K2MgNiF6 (P4/mmm) by hybrid DFT (HSE06) => maximum absolute local magnetic moment on Ni (atomic-sphere integration) 1.75 μ_B
Li2AgRhF8 (Cmmm) by hybrid DFT (HSE06) => maximum absolute local magnetic moment on Rh (atomic-sphere integration) 0.61 μ_B, maximum absolute local magnetic moment on Ag (atomic-sphere integration) 0.59 μ_B, maximum absolute local magnetic moment on F (atomic-sphere integration) 0.11 μ_B
GaCrF5 (C2/c) by hybrid DFT (HSE06) => maximum absolute local magnetic moment on Cr (atomic-sphere integration) 3.12 μ_B
CaCr2O6 (C2/m) by hybrid DFT (HSE06) => maximum absolute local magnetic moment on Cr (atomic-sphere integration) 0.82 μ_B, maximum absolute local magnetic moment on O (atomic-sphere integration) 0.12 μ_B
Rb2NbI4Cl2 (C2/m) by hybrid DFT (HSE06) => maximum absolute local magnetic moment on Nb (atomic-sphere integration) 0.62 μ_B
Tl3MnIn3Br8 (R-3m) by hybrid DFT (HSE06) => maximum absolute local magnetic moment on Mn (atomic-sphere integration) 4.59 μ_B
CsCdZnF6 (Imma) by hybrid DFT (HSE06) => maximum absolute local magnetic moment on Zn (atomic-sphere integration) 0.27 μ_B, maximum absolute local magnetic moment on F (atomic-sphere integration) 0.17 μ_B
Pd2VO6 (P42/mnm) by hybrid DFT (HSE06) => maximum absolute local magnetic moment on V (atomic-sphere integration) 0.75 μ_B
rhombohedral BiFeO3 (R3c) by hybrid DFT (HSE06) => maximum absolute local magnetic moment on Fe (atomic-sphere integration) 3.95 μ_B [lab value: ordered moment 3.75 μB (R3c, for Fe)]
CoSb2S2O4F12 (P-1) by hybrid DFT (HSE06) => maximum absolute local magnetic moment on Co (atomic-sphere integration) 2.66 μ_B
Sr2BiMgO6 (P2_1/c) by hybrid DFT (HSE06) => maximum absolute local magnetic moment on O (atomic-sphere integration) 0.25 μ_B
KSrFeCmO6 (F-43m) by hybrid DFT (HSE06) => largest site-projected moment magnitude in the curium atomic spheres 5.13 μ_B, maximum absolute local magnetic moment on Fe (atomic-sphere integration) 3.70 μ_B, maximum absolute local magnetic moment on O (atomic-sphere integration) 0.12 μ_B
CeAc2PaN4 (P2/m) by hybrid DFT (HSE06) => maximum absolute local magnetic moment on Ce (atomic-sphere integration) 0.86 μ_B
MnFe(PO4)2 (Pmn2_1) by hybrid DFT (HSE06) => maximum absolute local magnetic moment on Fe (atomic-sphere integration) 4.00 μ_B, maximum absolute local magnetic moment on Mn (atomic-sphere integration) 3.29 μ_B
NaAgMn2Cl6 (R3) by hybrid DFT (HSE06) => maximum absolute local magnetic moment on Mn (atomic-sphere integration) 4.50 μ_B
Ba4LaSn3O12 (Im-3m) by hybrid DFT (HSE06) => maximum absolute local magnetic moment on O (atomic-sphere integration) 0.13 μ_B
CsFe2PuCl8 (C2) by hybrid DFT (HSE06) => maximum absolute local magnetic moment on Pu (atomic-sphere integration) 4.70 μ_B, maximum absolute local magnetic moment on Fe (atomic-sphere integration) 3.46 μ_B
CaYMn2O6 (Pmn2_1) by hybrid DFT (HSE06) => maximum absolute local magnetic moment on Mn (atomic-sphere integration) 3.12 μ_B
C9H18Cu2N7 (P-1) by hybrid DFT (HSE06) => maximum absolute local magnetic moment on Cu (atomic-sphere integration) 0.70 μ_B
Sr2MoO4 (Pbca) by hybrid DFT (HSE06) => maximum absolute local magnetic moment on Mo (atomic-sphere integration) 0.96 μ_B
Pt2O2F3 (C2/c) by hybrid DFT (HSE06) => maximum absolute local magnetic moment on Pt (atomic-sphere integration) 0.32 μ_B
Ti2O3 (Cm) by hybrid DFT (HSE06) => maximum absolute local magnetic moment on Ti (atomic-sphere integration) 0.67 μ_B
Cu3O2(SeO4) (Cmc2_1) by hybrid DFT (HSE06) => maximum absolute local magnetic moment on Cu (atomic-sphere integration) 0.62 μ_B
Tl2Cu(SeO4)2·6H2O Tutton's salt by hybrid DFT (HSE06) => maximum absolute local magnetic moment on Cu (atomic-sphere integration) 0.81 μ_B